Computed values

r²SCAN with spin-orbit coupling predicts that orthorhombic AlMg2AgSe4 (Pmn2_1) has a r2SCAN spin splitting at the conduction band minimum of 0.000 meV, a coefficient of the k-linear term in the conduction-band-edge spin splitting calculated with r2SCAN of 0.01 eV Å, a proportion of Rashba-type spin texture at the CB edge calculated with r²SCAN of 0.00 % and a r2SCAN VBM valley splitting of 0.000 meV.

the study of adsorption in HSE06 (starting from r²SCAN's structures) predicts that the (0001) surface of hexagonal InPdSm (P-62m) has an adsorption energy E_ads of S at the HSE06 level of -3.567 eV.

r²SCAN predicts that the (0001) surface of HgPb4 (R-3m) has a workfunction of 3.86 eV.

r²SCAN predicts that YIrGe (Pnma) has a minimum site-exchange energy of two unlike atoms of 2.48 eV.

r²SCAN+U gives triclinic Sn7Fe8MnLa8Ca8O48 (P1) a largest local moment of 4.01 Bohr magnetons, a saturation magnetization of 0.00 T and a lowest energy among non-FM spin configurations, referenced to FM of -13 meV per magnetic atom.

r²SCAN predicts that the (0001) surface of trigonal MnCu4Te4 (P-3m1) has a workfunction of 5.08 eV.

r²SCAN gives tetragonal Pd2EuSi2 (I4/mmm) a calculated Eg of 0.00 eV.

r²SCAN predicts that tetragonal ZnNi4La2Si3 (P-4m2) has a modulus of rigidity (G) of 45 GPa and an elastic modulus (E) of 121 GPa.

HSE06 predicts that Cu2HgSnTe2Se2 (C2) has a calculated Eg of 0.34 eV.

r²SCAN+rVV10, against HSE06's band edges predicts that the N_Se defect in tetragonal ordered Mg0.5Cd0.5Se (P-4m2) has an EA − EV of 0.58 eV, an energy separation between the deepest defect level and the nearest band edge of 0.58 eV, a defect luminescence band maximum of 1.59 eV and a classical capture barrier of 1.98 eV.

r²SCAN+rVV10 predicts that AgAuI4 (C2/c) has a modulus of rigidity (G) of 8 GPa and an elastic modulus (E) of 21 GPa.

r²SCAN+U, with HSE06's ε∞ predicts that spessartine (Al2Mn3Si3O12) has a static dielectric constant ε0 of 12.6. When it is measured, the static permittivity is 7.6 (spessartite garnet).

r²SCAN+rVV10 predicts that rhombohedral Bi2Sr3Te2S4 (R-3m) has a formation enthalpy of -1.50 eV per atom.

r²SCAN gives the (10-13) surface of hexagonal ZnAgBa (P6_3/mmc) a workfunction of 2.62 eV.

r²SCAN+rVV10 gives the (311) surface of BiOS (Cmce) (remark: perhaps lowered by a distortion) a surface formation energy of 0.58 J/m².

r²SCAN predicts that the (110) surface of cubic Al26GaP27 (F-43m) has a VBM depth below vacuum of 5.95 eV.